| crystal | symmetry | theory | volume [A^3/atom] |
|---|---|---|---|
| Ti₅Nb₃ | P4/mmm | PBEsol | 16.8 |